formula, symmetry, method, off-diagonal share of the lattice thermal conductivity at room temperature from r2SCAN Boltzmann transport [%], "mean relative phonon linewidth at room temperature (BTE, r2SCAN) [%]"
Ba6In2O, "P21/c, No. 14", Boltzmann equation in r2SCAN, 44.12, 7.95